crystal & space group & system & method & remark & calculated minimum direct band gap [eV] & observed \\
\hline
CaMg2As2 & P-3m1 & - & HSE06@PBE & - & 2.404 & - \\
PbCl2 & P63mc, No. 186 & - & GW (G0W0 from PBE) & - & 4.837 & PbCl2 (orthorhombic, Pnma): band gap 4.88 eV (298 K) \\
TiSiO4 & Cmmm, No. 65 & - & r²SCAN & - & 1.508 & - \\
rutile SnO2 & P42/mnm & - & PBE & - & 0.784 & band gap 3.5 eV (rutile) \\
Hf3TiO8 & P4/mmm, No. 123 & - & PBE & - & 1.437 & - \\
Y3AlO6 & R3, No. 146 & - & PW91 & - & 4.804 & - \\
ZnSe & P4/nmm, No. 129 & - & HSE06 & - & 2.750 & ZnSe (cubic, F-43m): band gap 2.8 eV \\
SiGe & P-6m2, No. 187 & biaxially strained by -1.5% in the (10-10) plane & WC & doubtful: the gap is so narrow that the bands may be crossed or inverted & 0.320 & - \\